Task: estimate the r2SCAN result for ordered In0.5Ga1.5NAs (R3m, #160).
Answer: atomic volume 17.9 A^3/atom

Q: What does HSE06 give for In2GaAlAs3P (Cm)?
A: The atomic volume is 24.9 A^3/atom.

Q: What does N12 give for TaNb2Mo2Rh (I4mm)?
A: The atomic volume is 16.2 A^3/atom.

Task: estimate the LDA result for NaYIn2Cl6 (R3, #146).
Answer: atomic volume 26.6 A^3/atom

Task: estimate the PBEsol result for tungsten diarsenide (WAs2) (P-6m2, #187).
Answer: atomic volume 18.8 A^3/atom

Task: estimate the MACE-MPA-0 (machine-learned potential) result for Pt5Ag4 (I4/mmm, #139).
Answer: atomic volume 16.4 A^3/atom

Task: estimate the PBEsol result for ScAgS2 (P-42_1m, #113).
Answer: atomic volume 18.5 A^3/atom

Task: estimate the PET-OMat-S+D3(BJ) (machine-learned potential) result for K4SnPbSe2Te2 (Pm, #6).
Answer: atomic volume 39.2 A^3/atom

Task: estimate the PBEsol result for Ni5GeGa (P4/mmm, #123).
Answer: atomic volume 11.9 A^3/atom

Task: estimate the r²SCAN+D3(BJ)-ATM result for Ba3SrAsBiO (Imm2).
Answer: atomic volume 33.6 A^3/atom

Q: What does PBEsol give for RbYIn2F6 (R3, #146)?
A: The atomic volume is 21.2 A^3/atom.

Q: What does SevenNet-l3i5 (machine-learned potential) give for Pb2AlNbO6 (Fm-3m, #225)?
A: The atomic volume is 12.5 A^3/atom.

Task: estimate the HSE06 result for Hf2ZnN (Cmcm, #63).
Answer: atomic volume 15.2 A^3/atom

Task: estimate the r²SCAN+rVV10 result for WSSe (R3m, #160).
Answer: atomic volume 19.3 A^3/atom

Q: What does LDA give for IrPtAl2 (Cmme, #67)?
A: The atomic volume is 13.9 A^3/atom.

Task: estimate the MACE-MPA-0 (machine-learned potential) result for Co5PtCu6 (P-62m).
Answer: atomic volume 11.9 A^3/atom